First-principles data

compound, space group, theory, magnetization M [Bohr magnetons per atom]
LiFe6Ge4, R-3m, r²SCAN, 0.0
YScSe3, Cmcm, r²SCAN, 0.0